- wurtzite gallium nitride, lithium-silicon pair (Li_Ga–Si_Ga), charge +1, spin 1, about C1 symmetry, nucleus: Ga with 4 N at 1.93 to 1.98 Å, 1.94 Å from the atom with the most spin: HSE06 (remark: the isotropic part lacks core polarization) isotropic hf interaction constant a of ⁶⁹Ga -58.5 MHz, axial hyperfine coupling constant b of ⁶⁹Ga (with A∥ = a + 2b) 1.05 MHz
- β-Ga2O3 (C2/m), C on O's site next to interstitial Li, charge 0, spin 1/2, on the O site with 4 Ga at a mean 2.01 Å, about C1 symmetry, nucleus: Ga with 3 O at 1.82 to 1.94 Å, 1 C at 1.92 Å and 1 Li at 2.33 Å, 1.92 Å from the atom with the most spin: DD-PBE0 on HSE06 geometries (remark: this charge is never the stable one; the isotropic part lacks core polarization) isotropic hf interaction constant a of ⁶⁹Ga -141 MHz, axial hyperfine coupling constant b of ⁶⁹Ga (with A∥ = a + 2b) 4.22 MHz